amorphous SiO2 film surface with an areal OH density of 4.1/nm², reaction O-[C4H12NSi]* + MoO2Br2 → O-MoOBr2(O[C4H12NSi])* at a full inhibitor layer of bis(dimethylamino)dimethylsilane (bound by SiMe2(NMe2)2 + H* → SiC4H12N* + C2H7N; 2.1 per nm²), less one molecule per cell,, 1.45 nm² cell | r²SCAN+rVV10 (remark: an unconfirmed saddle; one patch of a glass that a learned potential made; the reference layer relaxed to a lower form; the slab has a lower form) | Bader charge of the reacting Si atom at the transition state: 3.08 e | Bader charge of the reacting Mo atom at the transition state: 2.44 e
low-density amorphous InGaZnO4 (4.75 g/cm³), Ga atom (bonded to 4 O at 1.83 to 1.88 Å) (the lower in coupling of 2 such), defect-free, quenched sample 3 | r²SCAN (remark: such values missed their lab check; a learned potential made the glass) | NQCC C_Q for Ga-71: -9.4 MHz | asymmetry parameter η of the electric field gradient tensor: 0.32
Si(100)-(2×1), with one F on each dimer atom, etch step (*Si)SnF3 + HF(g) → *SiH + SnF4(g) (HF breaking the last Sn-Si back bond; once the site has reacted with 2 F2; Sn in place of the reacting Si atom), 1.18 nm² cell | r²SCAN+rVV10 | vibrational zero-point correction to ΔE‡ with respect to the pre-reaction adsorption complex: -0.15 eV | change in zero-point energy from the separated reactants to the transition state: -0.08 eV | vibrational zero-point correction to ΔE_ads of the unreacted molecule: 0.08 eV
(2×2)-O/Ru(0001) with 1/4 ML of O at hcp sites, reaction Hf(NMe2)4 → Hf(NMe2)3* + NMe2* (dissociative adsorption), 1.01 nm² cell | rev-vdW-DF2//r²SCAN+rVV10 (remark: r2SCAN+rVV10 missed its lab check on barriers; crowded by its periodic images) | activation energy with respect to the adsorbed reactant: 0.17 eV | ETS relative to separated reactants: -2.47 eV | reverse barrier: 0.04 eV | maximum uphill energy along the reaction pathway, from any state to any later one: 0.17 eV
monoclinic HfO2 (space group P21/c), Ti on Hf's site next to a vacancy of O, charge +1, spin 1/2, on the O site with 3 Hf at a mean 2.08 Å, about C1 symmetry, nucleus: Ti with 6 O at 1.96 to 2.28 Å, part of the defect and with the most spin | r²SCAN on HSE06 geometries | atomic spin population (Voronoi partitioning): 0.817 electrons